First-principles data

CuTaSn (space group P63/mmc) was studied in PBEsol, where its resistivity times mean free path, ρλ (mean over directions) equals 12.54 10⁻¹⁶ Ω m², its resistivity times mean free path, ρλ (in the basal plane) equals 13.96 10⁻¹⁶ Ω m², its resistivity times mean free path, ρλ (along c) equals 10.42 10⁻¹⁶ Ω m² and its Poisson's ratio (Hill average) equals 0.420.
Cs3K3Br2ClI3 (space group Cm) was studied in PBEsol, where its static dielectric constant equals 5.8.